1. extra H atom at an interstitial site near the amorphous HfO₂/amorphous SiO₂ interface, 3.4 Å into the amorphous SiO2 from interface 1, bonded to 1 O at charge +1, bonded to 1 Si at charge -1: HSE06 (remark: one site in one model; a metastable level; this method missed its lab check) (0/-1) charge transition level above the a-SiO₂ VBM 2.85 eV, trap level (0/-1) below E_C of a-SiO₂ 4.62 eV
2. O vacancy near the interface of nitrided SiO2 on 4H-SiC(11-20), 0.6 Å into the amorphous SiO2 from interface 1, at a site bonded to 2 Si: HSE06 (remark: one site in one model; one charge is only metastable; the defect moves or rebonds away from this site; this method missed its lab check) (-1/-2) charge transition level above the a-SiO₂ VBM 5.90 eV, trap level (-1/-2) below E_C of a-SiO₂ 1.57 eV
3. single germanium vacancy near the boundary between SiO₂ and (110) Si₀.₇₅Ge₀.₂₅ pseudomorphically strained to silicon, 4.8 Å into the Si0.75Ge0.25 from interface 1, at a site bonded to 1 Ge + 3 Si: HSE06 (remark: one site in one model; one charge is only metastable; the defect moves or rebonds away from this site; its rebonding leaves an atom further out short of a bond; not converged with the cell's size; this method missed its lab check) (-3/-4) charge transition level above the a-SiO₂ VBM 5.00 eV, trap level (-3/-4) below E_C of a-SiO₂ 2.47 eV